r2SCAN+rVV10 run on orthorhombic Sb2S3, Bi_S defect, on the 4c site with 3 Sb neighbours at a mean 2.75 Å finished: net atomic charge of Bi from Bader analysis, defect charge state +7 = 1.23 e, net atomic charge of Bi from Bader analysis, defect charge state +5 = 1.10 e, net atomic charge of Bi from Bader analysis, defect charge state +3 = 0.88 e, net atomic charge of Bi from Bader analysis, defect charge state +1 = 0.48 e, net atomic charge of Bi from Bader analysis, defect charge state -1 = -0.05 e
r²SCAN run on ferroelectric LiNbO3 (R3c), Bi on Nb's site finished: net atomic charge of Bi from Bader analysis, defect charge state 0 = 2.66 e, net atomic charge of Bi from Bader analysis, defect charge state -2 = 2.05 e
r2SCAN+rVV10 run on ZnMgSe2 (P-4m2, No. 115), Bi_Zn defect, an ordered alloy finished: net atomic charge of Bi from Bader analysis, defect charge state +1 = 1.13 e, net atomic charge of Bi from Bader analysis, defect charge state -1 = 0.27 e